Computed values

When the reaction GaCl3 → GaCl2* + Cl* at a full inhibitor layer of aniline (bound by aniline + OH* → C6H6N* + H2O; 4.2 per nm²), less one molecule per cell, on amorphous HfO<sub>2</sub> with 6.7 OH/nm² (1.19 nm² cell) is calculated with r2SCAN+rVV10 (remark: one patch of a glass that a learned potential made), the d<sub>TS</sub>(Ga–O), reacting atoms is 2.06 angstrom, the d<sub>TS</sub>(Cl–Hf), reacting atoms is 2.86 angstrom, the d<sub>TS</sub>(Ga–Cl), reacting atoms is 2.30 angstrom and the d<sub>TS</sub>(O–Hf), reacting atoms is 2.97 angstrom.